We ran r2SCAN+rVV10 on the MgO(001)–CoAl(110) interface (remark: this method failed a lab check: a work of adhesion's change between two substrates) and found that its W_sep is 0.710 J m⁻², its effective work of adhesion min(W_sep, 2γ_metal) is 0.710 J m⁻² and its contact angle (CA) is 137 deg.

When hexagonal MgTe(10-10) covered by cubic Nb(110) is calculated with r2SCAN+rVV10 with HSE06 band edges (remark: this method failed a lab check: a barrier's change between two metals on one substrate), the n-type SBH is 1.34 eV and the p-type SBH is 1.77 eV.

When P63/mmc InGaO3(11-20) on Pm-3m BaSnO3(110), fit 2 is calculated with r2SCAN+rVV10, the W_sep is 1.82 J m⁻², the shortest interfacial contact distance is 1.88 angstrom and the interface dipole barrier is -0.473 eV.

When the ZrN(001)–CoAl(110) interface is calculated with r2SCAN+rVV10, the W_sep is 2.87 J m⁻², the effective work of adhesion min(W_sep, 2γ_metal) is 2.87 J m⁻², the contact angle (CA) is 85.7 deg and the film–substrate separation is 2.28 angstrom.

We ran r²SCAN on Sn3Nb10Ge3 (Fmm2, No. 42) and found that its G is 91 GPa and its Young's modulus E is 232 GPa.

We ran r²SCAN on Dy on a BeTe(001) substrate and found that its interface energy is -1.38 J m⁻².

When cubic FeCo(110) on orthorhombic OsP2(010) is calculated with r2SCAN+rVV10 (remark: this method failed a lab check: work of separation), the W_sep is 3.34 J m⁻².

We ran r2SCAN+rVV10 with HSE06 band edges on rhombohedral NaNO3(10-14)/hexagonal GaN(10-10), coincidence cell 2 and found that its VBM of NaNO3 relative to GaN is -2.23 eV and its CBM of NaNO3 relative to GaN is -0.301 eV.